Computed values

aqueous-phase scission of the tin–oxygen bond in Sn(OH)₃-OSn(OH)₃ (a molecular model for SnO₂) by the OH⁻ ion, 1 further explicit water, etchant at 1 mol/L, hydrolysis by LC-ωPBE-D3(BJ)/SMD//B3LYP-D4 (remark: this method missed its lab check; the change with temperature is unreliable; the metal has fewer neighbors than in many solids, so may react far more easily than its film; the metal may hold too few waters; with so few waters the separated reactants lie too high, so the etchant seems too reactive; ωB97M-V's barriers on metals are below measured ones; forms with a further bridge, which can be much lower, were left out) -> log10 of the per-bond transition state theory rate in s⁻¹ at 80 °C in 1 M etchant 6.0
aqueous cleavage of the Si-N bond of Si(OH)2-NH in the ring Si(OH)2NH(SiH2NH) (a cluster model of silicon nitride) by F⁻, associative attack at 1 molar etchant, with 3 more water molecules included explicitly by r2SCAN-D4/SMD//B3LYP-D4 (remark: this method missed its lab check; the change with temperature is unreliable; ωB97M-V's Si-N barriers are far below those from measured etch rates) -> log10 of the per-bond transition state theory rate in s⁻¹ at 80 °C in 1 M etchant 6.8
aqueous oxidation of the Si-H bond of Si(OSiH3)3-H (a cluster model of silicon's native oxide) by H2O2 with H3O⁺, 3 more explicit waters, c(etchant) = 1 mol/L, etchant preassembled, oxidation in multiple steps by r2SCAN-D4/SMD//B3LYP-D4 (remark: this method missed its lab check; the change with temperature is unreliable) -> lg(k/s⁻¹) per bond from Eyring theory at 80 °C and c(preassociated etchant) = 1 mol/L -0.5
the aqueous oxidation of the Ge-Si bond of GeH2(SiH3)-SiH3 (a cluster model of SiGe) by peracetic acid, 3 further explicit waters, etchant at 1 mol/L, one-step oxidation by r2SCAN-D4/SMD//B3LYP-D4 (remark: this method missed its lab check; the change with temperature is unreliable; ωB97M-V's barriers for Ge and SiGe are far above those from measured etch rates) -> log10 of the per-bond transition state theory rate in s⁻¹ at 80 °C in 1 M etchant 0.8
aqueous cleavage of the Si-O bond of Si(OH)3-OSi(OH)3 (a cluster model of SiO2) by water (helped by acetic acid), associative attack at 1 molar etchant, with 3 more water molecules included explicitly by LC-ωPBE-D3(BJ)/SMD//B3LYP-D4 (remark: this method missed its lab check; the change with temperature is unreliable) -> log10 of the per-bond transition state theory rate in s⁻¹ at 80 °C in 1 M etchant -1.2
Si-Ge bond oxidation in an aqueous medium with H₂SO₅ as the oxidizing agent (SiGe represented by a Si(GeH₃)(OH)₂-GeH₃ cluster), microsolvated by 3 additional waters, 1 M etchant with its components preassociated, oxidation in a single step by ωB97M-V/C-PCM//B3LYP-D4 (remark: this method missed its lab check; the change with temperature is unreliable; a structure keeps a stray imaginary mode; ωB97M-V's barriers for Ge and SiGe are far above those from measured etch rates) -> lg(k/s⁻¹) per bond from Eyring theory at 80 °C and c(preassociated etchant) = 1 mol/L -4.5, lg(k/s⁻¹) per bond from Eyring theory at 130 °C and c(preassociated etchant) = 1 mol/L -3.6
hydrolytic cleavage of the silicon–oxygen bond of the SiO₂ model compound Si(OH)₃-OSiF₃ by H₃O⁺ in aqueous acid, associative attack at 1 molar etchant, with 3 more water molecules included explicitly by r2SCAN-D4/SMD//B3LYP-D4 (remark: this method missed its lab check; the change with temperature is unreliable; probably too high, as the hydronium must stay beside the bond) -> log10 of the per-bond transition state theory rate in s⁻¹ at 80 °C in 1 M etchant 0.2, log10 of the per-bond transition state theory rate in s⁻¹ at 160 °C in 1 M etchant 0.8
SiH-NH + H₃PO₄ reaction (aq, Si–N cleavage, corner site of the Si₄(NH)₆ cage model of silicon nitride, other corners bearing H), 1 M etchant, +3 explicit H2O, direct reaction, no adduct formed by PBE0-D3(BJ)/SMD//B3LYP-D4 (remark: this method missed its lab check; the change with temperature is unreliable; ωB97M-V's Si-N barriers are far below those from measured etch rates) -> log10 of the per-bond transition state theory rate in s⁻¹ at 80 °C in 1 M etchant 10.5, log10 of the per-bond transition state theory rate in s⁻¹ at 160 °C in 1 M etchant 9.7